First-principles data

## In2AgSc3 (space group #123)
r2SCAN meta-GGA results
mean Bader charge (Sc): 1.38 e
mean Bader charge (Ag): -1.49 e
mean Bader charge (In): -1.33 e

## HfSc2Ba3O9 (space group #164)
r2SCAN meta-GGA results
mean Bader charge (Ba): 1.58 e
mean Bader charge (Sc): 2.09 e
mean Bader charge (Hf): 2.66 e
mean Bader charge (O): -1.29 e

## Ga5Au3Y2 (space group #36)
r2SCAN meta-GGA results
mean Bader charge (Y): 1.72 e
mean Bader charge (Au): -1.41 e
mean Bader charge (Ga): 0.16 e

## Pd4Te3Se2 (space group #12)
r2SCAN meta-GGA results
mean Bader charge (Pd): 0.01 e
mean Bader charge (Te): 0.22 e
mean Bader charge (Se): -0.34 e

## Ac2CN2Se2 (space group #12)
r2SCAN meta-GGA results
mean Bader charge (Ac): 2.13 e
mean Bader charge (C): 1.74 e
mean Bader charge (N): -1.67 e
mean Bader charge (Se): -1.33 e

## Ag4La3Si2 (space group #12)
r2SCAN meta-GGA results
mean Bader charge (La): 1.58 e
mean Bader charge (Ag): -0.71 e
mean Bader charge (Si): -0.95 e

## BaPtBi (space group Imma)
r2SCAN+rVV10 results
mean Bader charge (Ba): 1.31 e
mean Bader charge (Pt): -0.86 e
mean Bader charge (Bi): -0.45 e

## La7BiS5 (space group Cmcm)
r2SCAN+rVV10 results
mean Bader charge (La): 1.39 e
mean Bader charge (Bi): -1.77 e
mean Bader charge (S): -1.59 e

## Ni15Mn4Ta (space group #123)
r2SCAN meta-GGA results
mean Bader charge (Ta): 1.36 e
mean Bader charge (Mn): 0.68 e
mean Bader charge (Ni): -0.27 e

## In5CsBr6 (space group #12)
r2SCAN+rVV10 results
mean Bader charge (Cs): 0.83 e
mean Bader charge (In): 0.70 e
mean Bader charge (Br): -0.72 e

## CrOF (space group #11)
r2SCAN+U results
mean Bader charge (Cr): 1.93 e
mean Bader charge (O): -1.20 e
mean Bader charge (F): -0.72 e

## AgPd4 (space group #71)
r2SCAN meta-GGA results
mean Bader charge (Pd): -0.03 e
mean Bader charge (Ag): 0.14 e

## SrCaCuGeSi2 (space group Fmmm)
r2SCAN meta-GGA results
mean Bader charge (Sr): 1.38 e
mean Bader charge (Ca): 1.41 e
mean Bader charge (Cu): -0.51 e
mean Bader charge (Ge): -1.04 e
mean Bader charge (Si): -0.62 e

## PtPdGe4 (space group #30)
r2SCAN meta-GGA results
mean Bader charge (Pd): -0.49 e
mean Bader charge (Pt): -0.87 e
mean Bader charge (Ge): 0.34 e

## Mo3InTe3 (space group #176)
r2SCAN+rVV10 results
mean Bader charge (In): 0.59 e
mean Bader charge (Mo): 0.46 e
mean Bader charge (Te): -0.66 e

## CaYIn2Te4 (space group P2/m)
r2SCAN+rVV10 results
mean Bader charge (Ca): 1.45 e
mean Bader charge (Y): 1.82 e
mean Bader charge (In): 0.65 e
mean Bader charge (Te): -1.14 e

## V2O5P (space group #141)
r2SCAN+U results
mean Bader charge (V): 1.79 e
mean Bader charge (P): 3.91 e
mean Bader charge (O): -1.50 e

## U2Tm3O10 (space group #12)
r2SCAN+U results
mean Bader charge (Tm): 2.25 e
mean Bader charge (U): 2.94 e
mean Bader charge (O): -1.26 e

## matlockite-type BaHBr
r2SCAN+rVV10 results
mean Bader charge (Ba): 1.49 e
mean Bader charge (H): -0.70 e
mean Bader charge (Br): -0.79 e

## Sn2AuPd3La2 (space group #156)
r2SCAN meta-GGA results
mean Bader charge (La): 1.61 e
mean Bader charge (Pd): -0.78 e
mean Bader charge (Au): -1.01 e
mean Bader charge (Sn): 0.07 e

## Au2Pt2Pd5 (space group #2)
r2SCAN meta-GGA results
mean Bader charge (Pd): 0.08 e
mean Bader charge (Pt): -0.14 e
mean Bader charge (Au): -0.07 e

## MgPd6Cu2 (space group P42/mnm)
r2SCAN meta-GGA results
mean Bader charge (Mg): 1.61 e
mean Bader charge (Pd): -0.32 e
mean Bader charge (Cu): 0.16 e

## Sr4Zn2AlSi5 (space group P-6m2)
r2SCAN meta-GGA results
mean Bader charge (Sr): 1.37 e
mean Bader charge (Zn): -0.31 e
mean Bader charge (Al): 1.25 e
mean Bader charge (Si): -1.22 e

## ZnIr2Sc3 (space group #123)
r2SCAN meta-GGA results
mean Bader charge (Sc): 1.59 e
mean Bader charge (Ir): -1.83 e
mean Bader charge (Zn): -1.11 e